At the DFT-LDA level, CdMg₃O₆Pb [R3m, no. 160] (remark: doubtful: it includes the strain energy of another functional's geometry) shows an E_form of -1.91 eV/atom.
According to WC, CaO₆PbSe [P312, no. 149] (remark: doubtful: it includes the strain energy of another functional's geometry) has an E_form of -1.30 eV/atom.
According to r2SCAN meta-GGA, AlAs₂Ga₃N₂ [P3m1, no. 156] has an E_form of -0.34 eV/atom.
At the PET-OMat-S (machine-learned potential) level, Cr₂Fe [Fmmm, no. 69] shows an E_form of 0.06 eV/atom.
At the vdW-DF2 level, As₂OYb₄ [I4/mmm, no. 139] shows an E_form of -1.89 eV/atom.
According to r2SCAN meta-GGA, Co₅Ir₂Ni₃ [P3m1, no. 156] has an E_form of 0.05 eV/atom.
At the DFT (PBEsol) level, C₂La [Fm3̄m, no. 225] shows an E_form of 1.89 eV/atom. As measured, C2La (I4/mmm) has a formation enthalpy of -17 kcal/mol, or -0.246 eV/atom (298 K).
At the r2SCAN meta-GGA level, NiPtAl2 [P4/mmm] shows an E_form of -0.84 eV/atom.
According to rev-vdW-DF2, CaSr₄Zn [P4/mmm, no. 123] has an E_form of -0.07 eV/atom.
At the r²SCAN-L level, FeB-type SiZr (remark: doubtful: it includes the strain energy of another functional's geometry) shows an E_form of -0.88 eV/atom. When it is measured, the formation enthalpy is -37 kcal/mol (FeB type, 298 K).
According to DFT-LDA, Sr2ScTaO6 [P4/mmm] has an E_form of -3.52 eV/atom.
At the r2SCAN meta-GGA level, AgInMgNi [P4̄2m, no. 111] shows an E_form of -0.14 eV/atom.
According to DFT (PBEsol), C₈H₆Se₂ [P2₁/c, no. 14] (remark: doubtful: it includes the strain energy of another functional's geometry) has an E_form of 0.14 eV/atom.
At the PBE+U level, K₃LuMn₂O₇ [P6₃/mmc, no. 194] shows an E_form of -2.21 eV/atom.
According to DFT-LDA, Cu₂In₂S₃Te [C2, no. 5] (remark: doubtful: it includes the strain energy of another functional's geometry) has an E_form of -0.44 eV/atom.
According to MS0, AlCHf₄N₄ [I4mm, no. 107] has an E_form of -1.46 eV/atom.